With r2SCAN ΔSCF on r2SCAN+rVV10 geometries, we obtain for an O atom (in ClMoO2; bonded to Mo; accepting an H bond from O; one of 2 alike) of reacted MoO2Cl2 (split into ClMoO2 (on O) and Cl (on Ga)) on OH-terminated amorphous InGaZnO$_4$ (6.9 OH nm⁻²) (coverage 0.86 × 10¹⁴ cm⁻²) (remark: not checked against measurements; one small patch, and a learned potential made the glass; the surface is metastable, as it has a lower form; other products may be lower) an O 1s CLS vs. Mo-bonded O in gas-phase MoO$_2$Cl$_2$ of -2.37 eV, an O 1s CLS in the initial-state approximation, relative to O bonded to Mo in isolated MoO$_2$Cl$_2$ molecules of -1.10 eV and a final-state term of ΔBE(O 1s) vs. gas-phase MoO$_2$Cl$_2$ (reference O bonded to Mo) of -1.27 eV.